formula & space group & functional & remark & LiAg$_{3}$ZrSe$_{4}$–LiCu$_{3}$ZrSe$_{4}$ mixing energy (P-43m endmembers as reference) [meV per atom] \\
\hline
LiCuAg$_{2}$ZrSe$_{4}$ & P-42m, No. 111 & LAK & doubtful: it includes the strain energy of another functional's geometry & -11.18 \\